Computed values

We ran DFT-PBEsol on the (11-20) facet of rhombohedral CdGeO3 (R-3c) (5.3-Å-thick slab) and found that its calculated direct band gap is 1.287 eV.

We ran DFT-PBEsol on the (100) surface of CoNiB2 (C2/m) (10.8 Å film) and found that its electron work function is 5.18 eV.

We ran DFT-PBE on neutral V_Ge (next to 2 Ge and 2 Si) in monoclinic Ge5Si (Cm) (30-atom simulation cell, Si-rich chemical potentials) and found that its ΔE_f is 2.96 eV.

We ran DFT (r2SCAN) on orthorhombic Ta2WMoS8 (Pmm2) and found that its mean density of states in a window of roughly ±0.4 eV centred on E_F is 0.373 states/eV per atom.

We ran SevenNet-0 (machine-learned potential) on ilmenite-type NaNbO3 (R-3) and found that its formation enthalpy is -2.45 eV per atom. Measurements on NaNbO3 (Pbcm) find a formation enthalpy of -2.7277 eV/atom (298 K).

We ran PBE+D3(BJ) on a neutral In vacancy in a sheet of BiInSe3 (20-atom cell, from the pure elements) (remark: doubtful: it includes the strain energy of another functional's geometry) and found that its ΔE_f is 3.90 eV.

When Sb_Sn in trigonal TiSnS3Se (P3m1) (1 out of 4) is calculated with DFT (LDA) (remark: doubtful), the total spin moment m_s of the cell is 0.000 μB and the maximum local spin moment is 0.000 μB.

When orthorhombic HfWO4 (Pmmm) is calculated with DFT-PBEsol, the formation enthalpy is -2.61 eV per atom.

We ran PET-MAD-S 1.6 (machine-learned potential) on neutral V_Sn in rhombohedral SnGeSeTe (R3m) (28-atom supercell, elemental reference states) and found that its ΔE_f is 0.49 eV.

We ran rev-vdW-DF2 on neutral H_i in trigonal Sn3SSe5 (P31m) (27-atom supercell, elemental reference states) and found that its ΔE_f is 0.33 eV.

We ran DFT (LDA) on In_Sn (site 2 of 3) in monoclinic Sn3Ge3N8 (Pm) (1 out of 6) and found that its unit-cell parameter a is 8.328 angstrom, its unit cell dimension b is 3.220 angstrom, its c-axis lattice parameter is 8.440 angstrom, its average nearest-neighbor distance at the 4-coordinate dopant site is 2.058 angstrom and its volume change per atom is 0.677 %.

We ran DFT-PBEsol on the (11-20) surface of SnGeSi (P3m1) (8.3 Å film, hydrogen-capped) and found that its excess energy per unit surface area vs. the bulk and free H2 molecules is 0.253 J/m2.

We ran SCAN on BaCu2B2O6 (I4/mcm) (remark: not the ground state) and found that its maximum local spin moment is 0.654 μB.

We ran DFT (LDA) on the (001) facet of monoclinic CoAl (C2/m) (15.5-Å-thick slab) and found that its mean density of states in a window of roughly ±0.2 eV centred on E_F is 0.918 states/eV per atom, its spin polarization near the Fermi level is -15.80 % and its maximum local spin moment is 0.304 μB.

When a neutral P vacancy (site 2 of 2) in MgSiP2O8 (Amm2) (24-atom cell) is calculated with SCAN, the calculated maximum bandgap in the neighbourhood of the Fermi energy is 3.008 eV and the calculated highest occupied to lowest unoccupied eigenvalue gap is 0.628 eV.

When neutral V_Ga (next to 4 N) in trigonal Ga2Al2N3As (P3m1) (32-atom supercell, elemental reference states) is calculated with PET-MAD-S 1.6 (machine-learned potential), the ΔE_f is 2.53 eV.

We ran DFT-PBE on monoclinic TiTaO4 (P21/c) and found that its mean density of states in a window of roughly ±0.4 eV centred on E_F is 0.464 states/eV per atom, its spin polarization near the Fermi level is 61.64 % and its maximum local spin moment is 0.505 μB.

When the (001) facet of orthorhombic CsAgCl2 (5.8-Å-thick slab) is calculated with PET-OMat-S (machine-learned potential), the surface formation energy is 0.10 J/m2.

We ran DFT (r2SCAN) on the (110) facet of 3C-SiC (15.5-Å-thick slab passivated with hydrogen) (remark: doubtful: it includes the strain energy of another functional's geometry) and found that its excess energy per unit surface area vs. the bulk and free H2 molecules is -0.044 J/m2.

When the (11-20) facet of rhombohedral ZnPtAs2 (R3m) (8.0-Å-thick slab) is calculated with DFT-PBEsol, the mean density of states in a window of roughly ±0.2 eV centred on E_F is 0.328 states/eV per atom.

When the (010) facet of orthorhombic GeSnO4 (Cmmm) (6.6-Å-thick slab) is calculated with HSE06@PBE, the calculated direct band gap is 2.879 eV.

We ran PBEsol+D3(BJ) on the (10-10) facet of wurtzite GaSb (11.2-Å-thick slab) and found that its valence band maximum below the vacuum level is 4.39 eV. In the lab, GaSb (F-43m) shows an ionisation energy of 4.71 eV (photothreshold).

When monoclinic TaSnS2Se2 (Pm) is calculated with optB86b-vdW, the calculated electronic band gap is 0.00 eV.

We ran MACE-MPA-0+D3(BJ) (machine-learned potential) on neutral V_Mo in hexagonal WMoS2Se2 (P-6m2) (-1.5% biaxial strain in the (0001) plane of the ordered structure, 24-atom supercell, referenced to the pure elements) and found that its ΔE_f is 3.79 eV.

We ran LDA (VWN) on the (001) surface of AuZr2 (I4/mmm) (22.8 Å film) (remark: doubtful: it includes the strain energy of another functional's geometry) and found that its surface formation energy is 2.47 J/m2.

We ran DFT-PBEsol on the (001) facet of orthorhombic Ti2CrN3 (Immm) (4.4-Å-thick slab) and found that its magnetic moment is 0.38 Bohr magnetons per atom.

When Ag_Rh in orthorhombic AlRhCo2 (Pmmm) (12.5% Ag doping) is calculated with DFT-PBEsol, the mean density of states in a window of roughly ±0.4 eV centred on E_F is 1.324 states/eV per atom, the spin polarization near the Fermi level is -36.75 %, the total spin moment m_s of the cell is 19.74 μB and the maximum local spin moment is 1.086 μB.

When the (100) facet of orthorhombic Cr3B4 (Immm) (4.3-Å-thick slab) is calculated with MACE-MPA-0 (machine-learned potential), the surface formation energy is 3.50 J/m2.

When Mg_Si (site 2 of 3) in orthorhombic SiSn (Imm2) (1 out of 15) is calculated with MACE-MPA-0 (machine-learned potential), the substitution energy E_sub is 0.32 eV.

When the (010) facet of monoclinic RhSi (P21/c) (9.2-Å-thick slab) is calculated with DFT-PBE, the electron work function is 4.55 eV.

We ran DFT (LDA) on a neutral Na-on-As antisite in NaZnAs (P4/nmm) (under +2.25% of biaxial strain in the (001) plane, 24-atom cell) and found that its total spin moment m_s of the cell is 0.000 μB and its maximum local spin moment is 0.000 μB.

We ran DFT-PBE on the (0001) facet of corundum-type Rh2O3 (7.0-Å-thick slab) and found that its surface formation energy is 1.19 J/m2.